Task: estimate the r2SCAN meta-GGA result for tetragonal BaPbTi2O6 (space group I4mm).
Answer: average volume per atom 13 Å³/atom

Task: estimate the DFT (PBEsol) result for cubic Cs4BaU3O12 (space group Im-3).
Answer: total magnetic moment per atom 0.0 Bohr magnetons per atom

Task: estimate the r²SCAN+rVV10 result for monoclinic P2NBr7 (space group C2/m).
Answer: enthalpy of formation -0.3 eV/atom

Q: What does r²SCAN+rVV10 give for half-Heusler YNiBi?
A: The G-modulus is 57 GPa and the Young's modulus E is 141 GPa.